{"formula": "Ba4SbS2", "sg": "P21/m", "case": "neutral H interstitial, 28-atom cell", "xc": "DFT-PBEsol", "density of states within about 0.4 eV of the Fermi level [states/eV per atom]": 0.480}